Crystal	Space group	Theory	Heat of formation [eV/atom]	lab value
Ac2Cu2O5	Pmmm	DFT-HSE06	-2.19	-
K2AuSb	Cmcm	DFT-PBE	-0.52	-
SrEuPI	C2/m	DFT-r2SCAN	-1.66	-
FeO	Cmcm	r2SCAN+U	-1.35	FeO (Fm-3m): formation enthalpy = -272 kJ/mol
LuTaRu2	Fm-3m	DFT-PBE	-0.46	-
SrAgP	P-6m2	DFT-r2SCAN	-0.84	-
NaBiTi2O6	R3	DFT-PBE	-2.41	-
LaOI	P4/nmm	r2SCAN+D3	-3.10	-